Crystal & Case & Method & Remark & Result \\
\hline
amorphous MoO3 with 4.1 OH per nm² (a model of molybdenum's native oxide) & tetrakis(dimethylamido)hafnium adsorbed on a full inhibitor layer of butylphosphonic acid (bound by BuPO3H2 + OH* → PC4H10O3* + H2O; 3.4 per nm²), 1.46 nm² cell & HSE06-D3(BJ)//r2SCAN+rVV10 & not checked against measurements; includes a rearrangement of the surface; its electronic state is in doubt; one patch of a glass that a learned potential made & molecular ΔE_ads (negative for binding) -1.19 eV \\
W-terminated WC(0001), bare & tetrakis(dimethylamido)hafnium adsorbed on a full inhibitor layer of aniline (bound by aniline → C6H6N* + ½ H2; 3.4 per nm²), 0.88 nm² cell & r2SCAN+rVV10 & not checked against measurements; crowded by its periodic images; the layer has a lower form & molecular ΔE_ads (negative for binding) -1.03 eV \\
Si(100)-(2×1), with one H on each dimer atom, carrying the product of MoOCl4 → MoOCl3* + Cl* (opening one of the surface's Si-Si bonds) & reaction MoCl3(μ-O)* + H2 → MoHCl2(μ-O)* + HCl, 1.18 nm² cell, gas at 10 Pa & transition-state theory on HSE06-D3(BJ)//r2SCAN+rVV10 & not checked against measurements; other bonds change too; the precursor's own reaction is doubtful & kB T² d ln k_des/dT for the gaseous product at 250 °C 0.27 eV; lg(k_des/s⁻¹) for gaseous product desorption, T = 250 °C 12.0 \\
clean TiN(100) & tricarbonyl(trimethylenemethane)ruthenium adsorbed on a full inhibitor layer of pinacolborane (bound by HBpin → HBpin*; 2.2 per nm²), 1.78 nm² cell & optB88-vdW//r2SCAN+rVV10 & not checked against measurements & molecular ΔE_ads (negative for binding) -0.52 eV \\
clean Cu(111) & reaction SiH3(NSi2H6) → SiH2(NSi2H6)* + H* at a full inhibitor layer of butanethiol (bound by BuSH → C4H9S* + ½ H2; 6.1 per nm²), less one molecule per cell,, 1.48 nm² cell & optB88-vdW//r2SCAN+rVV10 & not checked against measurements & reaction energy from the separated reactants to the adsorbed products 0.53 eV \\
2×1 reconstruction of the Si0.5Ge0.5 (100) surface terminated with one hydrogen per dimerized atom & reaction Ge-H* + PH2(tBu) → Ge-PH2* + isobutane (PH2(tBu) = (tert-butyl)phosphine), 1.22 nm² cell & rev-vdW-DF2//r2SCAN+rVV10 & r2SCAN+rVV10 missed its lab check on barriers; a lower path may exist; a structure isn't fully relaxed; one random arrangement of the alloy & reaction barrier from the adsorbed state 2.70 eV; transition-state level, with the zero of energy at the separated reactants 2.36 eV \\
clean Ru(0001) & reaction HfCl4 → HfCl3* + Cl* at a full inhibitor layer of CF3C2H4SH (bound by CF3C2H4SH → C3H4SF3* + ½ H2; 5.7 per nm²), 1.57 nm² cell, gas at 10 Pa & transition-state theory on rev-vdW-DF2//r2SCAN+rVV10 & not checked against measurements; an inhibitor lifts off the surface, over an unknown barrier; from a constrained structure, not a true saddle; includes a rearrangement of the surface; the inhibitors move aside, over an unknown barrier; the top may be a constrained point on the way into the layer; with estimated vibrations & common logarithm of the forward reaction rate coefficient (per second, from the adsorbed state) at 250 °C -19.1 \\
monoclinic HfO2(-111) hydroxylated to 2.3 OH/nm² at terminal sites and 2.3 OH/nm² at bridging sites & HfCl4 adsorbed on a full inhibitor layer of butanethiol (bound by BuSH + OH* → C4H9S* + H2O; 3.8 per nm²), less one molecule per cell,, 1.31 nm² cell & transition-state theory on optB88-vdW//r2SCAN+rVV10 & not checked against measurements; with estimated vibrations & Ea(molecular desorption, 250 °C) in the Arrhenius rate law 1.76 eV; log10 of the molecular desorption rate constant in s⁻¹ at 150 °C -2.6; log10 of the molecular desorption rate constant in s⁻¹ at 250 °C 1.4; log10 of the molecular desorption rate constant in s⁻¹ at 350 °C 4.2 \\
low-cristobalite SiO2(101) carrying 4.9 surface-bound NH2 species per nm² & reaction N-H* + Hf(NEtMe)4 → N-Hf(NEtMe)3* + HNEtMe (Hf(NEtMe)4 = tetrakis(ethylmethylamido)hafnium), 1.63 nm² cell, gas at 10 Pa & transition-state theory on optB88-vdW//r2SCAN+rVV10 & r2SCAN+rVV10 missed its lab check on sticking probabilities; the slab has a lower form; the surface is metastable, as it has a lower form & Arrhenius activation energy at 250 °C, relative to the adsorbed state 0.35 eV; common logarithm of the forward reaction rate coefficient (per second, from the adsorbed state) at 250 °C 8.8; log10 of the rate constant of the reverse reaction in s⁻¹ at 250 °C 7.4; log10 of the reactive uptake coefficient at 250 °C -2.8 \\
bare Pt(111) & reaction Ru(acac)3 → C15H20O6Ru* + H* (by C-H scission; Ru(acac)3 = tris(acetylacetonato)ruthenium), 1.67 nm² cell, gas at 10 Pa & transition-state theory on r2SCAN+rVV10 & this method missed its lab check on sticking probabilities; assumes that the H is carried off; its electronic state is in doubt; the adsorbed molecule has a nearly broken bond & base-10 logarithm of the per-site net rate in s⁻¹ at 150 °C, assuming no competing reactions -2.4; base-10 logarithm of the per-site net rate in s⁻¹ at 250 °C, assuming no competing reactions 0.3; base-10 logarithm of the per-site net rate in s⁻¹ at 350 °C, assuming no competing reactions 2.2; base-10 logarithm of the per-site net rate in s⁻¹ at 450 °C, assuming no competing reactions 3.4 \\
clean distorted cubic-phase TaN(100) & butanethiol adsorbed, 1.54 nm² cell & r2SCAN+rVV10 & a structure isn't fully relaxed; the ideal slab's distortion is peculiar to this cell & dipole moment change per cell upon adsorption (positive end outward = positive) 0.45 e Å; Δφ on adsorption -0.54 eV; zero-point correction to the adsorption energy, ΔE_ZPE 0.02 eV; adsorption entropy ΔS_ads at 250 °C and 1 bar, harmonic approximation -185 J/(mol K) \\
amorphous Ta2O5 (4.7 OH/nm²) after O-H* + RuCpEt(CO)2 → O-Ru(C5H5)(CO)2* + C2H6 & reaction Ru(C5H5)(CO)2* + H2 → RuH(CO)2* + CpH, 1.27 nm² cell & ωB97M-V//r2SCAN+rVV10 & not checked against measurements; one patch of a glass that a learned potential made; other bonds change too; the gaseous product is hardly bound there; the slab has a lower form & reaction energy from the separated reactants to the adsorbed products 1.17 eV \\